First-principles data

Calculations on Ni$_2$Al$_2$O$_2$(AsO$_3$)(AsO$_4$) (P$\bar{1}$) with r2SCAN+U yield a shear modulus of 70 GPa and a Young's modulus of 174 GPa.
With DFT (r2SCAN), we obtain for Sr$_2$Al$_9$ (R$\bar{3}$c) a density of 2.88 g/cm³, a cohesive energy of 3.45 eV/atom and a states at Fermi level of 0.234 per eV per atom.
With r2SCAN+U, we obtain for orthorhombic YMnO$_3$ (Pnma) a shear modulus of 78 GPa and a Young's modulus of 204 GPa.
With DFT (r2SCAN), we obtain for the (11$\bar{1}$) Ca$_{24}$Mg$_7$AuO$_{32}$ surface (C2/m) a surface energy of 1.1 J/m2.
Calculations on LiCdAl3As4 (P-43m) with DFT (r2SCAN) yield a net magnetic moment of 0.0 μB/atom.
Calculations on BaSb$_2$O$_6$ (P$\bar{3}$1m) (start: r²SCAN) with G0W0 from r2SCAN yield a least direct gap by G0W0 from r2SCAN of 5.78 eV and an excess of the least direct gap over the band gap by G0W0 from r2SCAN of 0.13 eV.
With a learned potential, on slabs that it relaxed and DFT didn't, we obtain for perovskite KZnF$_3$ a mean surface energy of the equilibrium shape, from slabs that a learned potential relaxed and DFT didn't of 0.63 J/m², a share of the equilibrium shape on its main form of face, from slabs that a learned potential relaxed and DFT didn't of 56 %, a flatness of the equilibrium shape, from slabs that a learned potential relaxed and DFT didn't of 1, an elongation of the equilibrium shape, from slabs that a learned potential relaxed and DFT didn't of 1 and a sphericity of the equilibrium shape, from slabs that a learned potential relaxed and DFT didn't of 0.93.
Calculations on K8AuO3 (R-3m) with r2SCAN+rVV10 yield a volume of 38 Å³/atom.